According to r2SCAN+rVV10, Sc-doped polar orthorhombic Hf$_{0.75}$Zr$_{0.25}$O$_{2}$ (Pca2₁) with Sc on 12.5% of cation sites and charge-compensating vacancies on 3.12% of O sites (fully relaxed, one Hf$_{21}$Zr$_{7}$Sc$_{4}$O$_{62}$ SQS, uniform shift-across (SA) switching path through Pbcm, O passing through the cation planes) (remark: this method missed its lab check; real films switch at far lower fields) has an E$_{c}$ (intrinsic, max. path slope, forward) of 19.0 MV/cm and an intrinsic E$_{c}$ from the steepest slope of the path (backward) of 21.1 MV/cm.
At the optB88-vdW//rev-vdW-DF2 level, SiH$_{3}$Cl* → SiH$_{2}$Cl* + H* on Co-precovered, Si-terminated CoSi$_{2}$(111) (5.4 Co/nm²) (periodic surface cell of 1.12 square nanometres) (remark: the same calculation in rev-vdW-DF2 missed its lab check on clean surfaces' barriers; it binds differently on the clean surface; DFT didn't follow the whole path; the clean surface's value is doubtful; the top lies below the separated reactants or products) shows a change in apparent activation energy relative to the clean surface, both measured from the gas phase of -2.23 eV.